First-principles data

We ran MACE-MPA-0 (machine-learned potential) on CaO7Ti2Zr in C2 and found that its lowest optical phonon frequency at Γ (imaginary shown as negative) is 101.8 cm^-1.